Calculated properties

[PBEsol] tetragonal cesium magnesium cadmium phosphide (CsMg2Cd2P3) (space group P4mm): bulk modulus = 33 GPa
[LMBJ] rhombohedral magnesium mercury zinc selenide (Mg2HgZnSe4) (space group R3m): computed band gap = 1.59 eV
[LDA] monoclinic scandium indium aluminum nitride (Sc2InAlN4) (space group Pm) (remark: doubtful): hole mass (harmonic mean over directions) = 1.060 m_e
[HSE06] monoclinic CdMnSr2O2Se2 (space group Cm): highest zone-centre vibration of the computed cell = 592.5 cm⁻¹, largest spin moment on one atom = 4.035 μB
[HSE06] Na3Nb2BiO9 (space group P-3m1): energy of formation = -2.02 eV per atom
[PET-OMAD-S+D3(BJ) (machine-learned potential)] Mg2SO (space group Cmmm), +3.6% shear strain between [010] and [100]: energy relative to the unstrained cell = 0.185 meV/atom, shear stress = 0.309 GPa
[HSEsol] trigonal In2Se (indium(I) selenide) (space group P-3m1), -1.5% biaxial strain in the (11-20) plane, other dimensions held (remark: without LO-TO splitting): top optical phonon = 138 cm⁻¹
[rev-vdW-DF2] cubic cobalt gallium germanide (Co2GaGe) (space group Fm-3m), +1.5% biaxial strain in the (001) plane: density of states within about 0.2 eV of the Fermi level = 0.443 states/eV per atom, mean Fermi velocity = 4.285 10⁵ m/s, spin polarisation near the Fermi level = 24.08 %, largest spin moment on one atom = 0.642 μB, energy relative to the unstrained cell = 3.635 meV/atom, mean in-plane stress, positive in tension = 3.425 GPa
[PBEsol] orthorhombic Cu2AuAgSr2Si4 (space group C222): density of states within about 0.4 eV of the Fermi level = 0.322 states/eV per atom, shear modulus (Hill average) = 52.02 GPa, Young's modulus (Hill average) = 131.6 GPa, highest zone-centre vibration of the computed cell = 377.6 cm⁻¹, energy of mixing from SrAuCuSi2 and SrAgCuSi2 in the I-4m2 structure = -0.738 meV/atom, Poisson's ratio (Hill average) = 0.265
[LDA] orthorhombic Ta-Nb-Mo compound TaNbMo8 (space group Cmmm), -1% biaxial strain in the (001) plane: density of states within about 0.2 eV of the Fermi level = 0.493 states/eV per atom
[MACE-MPA-0 (machine-learned potential)] Hf4Sn2Bi5Sb (space group Fmm2): bulk modulus = 84 GPa
[r2SCAN] tetragonal La-Sc-In compound LaSc2In3 (space group P4/mmm): lattice constant a = 3.654 Å, lattice constant c = 11.24 Å, density = 6.341 g/cm³, mean distance to the nearest neighbour = 3.142 Å
[r2SCAN+D3(BJ)] beta-titanium tribromide (space group P63/mcm), at 3 GPa: change in volume = -11.62 %
[PBEsol] orthorhombic Li2Na2Cs4TeSe3 (space group Fmm2): hole mass (harmonic mean over directions) = 0.915 m_e, shear modulus (Hill average) = 9.48 GPa, Young's modulus (Hill average) = 24.40 GPa, highest zone-centre vibration of the computed cell = 283.7 cm⁻¹, energy of mixing from Cs2NaLiTe2 and Cs2NaLiSe2 in the P-4m2 structure = 8.640 meV/atom, Poisson's ratio (Hill average) = 0.287
[PBEsol] PdAl (space group P213), +2.25% shear strain between [110] and [001]: lowest optical phonon at the zone centre (negative if imaginary) = 129.8 cm⁻¹
[rMS-RPBEl] Au2SnIn (space group Fm-3m) (remark: doubtful: it includes the strain energy of another functional's geometry): energy of formation = -0.06 eV per atom
[MS-PBEl] cubic scandium indium sulfide (Sc3InS) (space group Pm-3m): volume = 22.7 Å³ per atom
[WC] tetragonal Sr-Ag-Zn compound SrAg2Zn2 (space group I4/mmm) (remark: without LO-TO splitting): top optical phonon = 191 cm⁻¹
[PBEsol] ε-SnCu3 (space group Pmmn), +0.8% biaxial strain in the (001) plane (remark: without LO-TO splitting): top optical phonon = 218 cm⁻¹
[HSE06] tetragonal calcium platinum selenide (Ca2PtSe) (space group P4/mmm), on the lattice of Ba2PtSe: computed band gap = 1.46 eV
[r2SCAN] triclinic lead bismuth vanadium oxide (PbBiVO5) (space group P-1), at 7.5 GPa: volume = 13.8 Å³ per atom
[r2SCAN] rhombohedral calcium bismuth zirconium oxide (CaBi2ZrO6) (space group R3), at 6 GPa: lattice constant a = 5.859 Å, lattice constant c = 14.26 Å, density = 7.582 g/cm³, mean distance to the nearest neighbour = 2.150 Å
[PBEsol] monoclinic MgB2O4 (magnesium metaborate) (space group C2/c) (remark: without LO-TO splitting): top optical phonon = 1131 cm⁻¹
[PBEsol] tetragonal InBN2 (space group P-4m2), at 4.5 GPa: volume = 9.7 Å³ per atom
[PET-OMAD-S (machine-learned potential)] cubic Pd-Cu-Sn compound PdCuSn2 (space group Fm-3m) (remark: without LO-TO splitting): top optical phonon = 117 cm⁻¹
[HSE06] tetragonal Y-Cu-In compound YCuIn3 (space group I4mm): computed band gap = 0.00 eV
[LC-ωPBE] orthorhombic FeF4 (iron tetrafluoride) (space group Cmmm), -0.75% uniaxial strain along [100] (remark: not the ground state): computed band gap = 8.22 eV
[HISS+SOC] orthorhombic Ga2AsSb (space group Pmn21): computed smallest direct gap = 0.901 eV [expt.: GaAs0.5Sb0.5 (alloy, F-43m): band gap 0.81 eV]
[MS-PBEl] La2Fe2Al2C (space group C2/m), +1.6% biaxial strain in the (001) plane: computed band gap = 0.00 eV
[MACE-MPA-0 (machine-learned potential)] tetragonal Ti-Pt-Hg compound TiPtHg (space group P4/nmm), on the lattice of TiPtAu: lowest optical phonon at the zone centre (negative if imaginary) = 54.29 cm⁻¹
[HSE06] orthorhombic copper germanide, -1.5% uniaxial strain along [001]: density of states within about 0.2 eV of the Fermi level = 0.197 states/eV per atom, energy relative to the unstrained cell = 1.049 meV/atom, uniaxial stress, positive in tension = -1.702 GPa
[MACE-MPA-0 (machine-learned potential)] tetragonal Ti-Pt-Au compound Ti2PtAu (space group P4/mmm): volume = 16.2 Å³ per atom